DFT results

At the DFT-r2SCAN level, an O atom (bonded to 2 Ga and 1 Zn; 3.03 Å from the defect) at an O vacancy holding one H (charge +1; as H on metal; the missing O was bonded to 1 Ga and 3 Zn; nearest metals Zn at 1.8 Å, Zn at 1.9 Å, Zn at 2.6 Å, Ga at 3.0 Å and In at 3.4 Å) in InGaZnO4 with an amorphous structure (remark: such values missed their lab check; a learned potential made the glass; the sign means little, as η is near 1) shows a C_Q (e²qQ/h) of ¹⁷O of 4.47 MHz and a quadrupolar asymmetry parameter η_Q of 0.97.